Zr$_2$AgS$_4$ (I4$_1$/amd, tetragonal); r2SCAN; electronic density of states near the Fermi level (within about 0.4 eV) 0.393 states/eV per atom
Pt$_5$Al$_3$ (Pbam, orthorhombic), gold atom occupying a platinum lattice site ($\mathrm{Au_{Pt}}$) (next to 5 Al and 7 Pt), 1 in 20; optB88-vdW; electronic density of states near the Fermi level (within about 0.4 eV) 0.310 states/eV per atom
Hf$_7$ZrN$_8$ (P-1, triclinic), sulfur atom occupying a nitrogen lattice site ($\mathrm{S_{N}}$) (site 3 of 4), 1 in 16; rev-vdW-DF2; electronic density of states near the Fermi level (within about 0.4 eV) 0.306 states/eV per atom
V$_3$Fe$_4$Ga (Pmmm, orthorhombic); LDA (remark: doubtful: the run may have ended in a false, metastable or unconverged electronic or spin state); electronic density of states near the Fermi level (within about 0.4 eV) 1.632 states/eV per atom; maximum site-projected spin moment 0.000 Bohr magnetons
LaFe (R-3m, rhombohedral), zirconium atom occupying a lanthanum lattice site ($\mathrm{Zr_{La}}$), 1 in 14; HISS; electronic density of states near the Fermi level (within about 0.4 eV) 0.647 states/eV per atom; spin polarization near E$_F$ -10.35 %; total spin moment per cell 27.18 Bohr magnetons; maximum site-projected spin moment 2.829 Bohr magnetons
YCu$_3$O$_4$ (Pm-3n, cubic), fluorine atom occupying an oxygen lattice site ($\mathrm{F_{O}}$), 1 in 16; r2SCAN; electronic density of states near the Fermi level (within about 0.4 eV) 0.387 states/eV per atom
Hf$_3$Pd$_4$Si$_4$ (Immm, orthorhombic), germanium atom occupying a silicon lattice site ($\mathrm{Ge_{Si}}$) (next to 6 Hf, 2 Pd and 1 Si), 12.5% Ge; r2SCAN; electronic density of states near the Fermi level (within about 0.4 eV) 0.297 states/eV per atom
SrY$_3$Zn$_4$ (P4/mmm, tetragonal); r²SCAN+SOC; electronic density of states near the Fermi level (within about 0.4 eV) 0.702 states/eV per atom
Mg$_3$IrZn$_8$ (P3m1, trigonal), manganese atom occupying a magnesium lattice site ($\mathrm{Mn_{Mg}}$) (next to 4 Mg and 12 Zn), 1 in 9; optB88-vdW; electronic density of states near the Fermi level (within about 0.4 eV) 0.270 states/eV per atom; spin polarization near E$_F$ -20.75 %; total spin moment per cell 2.171 Bohr magnetons; maximum site-projected spin moment 3.140 Bohr magnetons
Sr$_2$Ag$_6$In (P-3m1, trigonal); r2SCAN; electronic density of states near the Fermi level (within about 0.4 eV) 0.395 states/eV per atom
Al$_4$NAs$_3$ (C2, monoclinic), neutral arsenic vacancy defect ($\mathrm{Vac_{As}}$) (site 2 of 2), 48-atom cell; HSE12s; electronic density of states near the Fermi level (within about 0.4 eV) 0.130 states/eV per atom
HfNi$_4$Ga$_3$ (P4/mmm, tetragonal); TM; electronic density of states near the Fermi level (within about 0.4 eV) 0.525 states/eV per atom